Computed values

r2SCAN+rVV10 gives the ligand transfer F* + SiHCl(CH3)2 → H* + SiFCl(CH3)2, which hands H to a top La atom (originally bonded to 9 F) on (0001) LaF3 (in-plane supercell area: 1.33 nm2) (remark: the saddle covers only a later part of the step) a zero-point correction to the activation barrier (from the adsorbed state) of -0.03 eV and a zero-point correction to the transition-state energy (relative to the separated reactants) of 0.01 eV.
r2SCAN+rVV10 gives the reaction O-H* + SiMe(OMe)3 + MeNH2 → O-SiMe(OMe)2* + MeOH + MeNH2 (first ligand exchange) on SiO2(101) (α-cristobalite, 4.9 single silanols/nm²) (computational cell spanning 1.63 nm^2) a zero-point correction to the activation barrier (from the adsorbed state) of 0.01 eV, a zero-point correction to the transition-state energy (relative to the separated reactants) of 0.05 eV, a zero-point correction to the co-adsorption energy of both molecules before reaction of 0.04 eV and a zero-point correction to the reaction energy (from the separated reactants to the separated products) of 0.01 eV.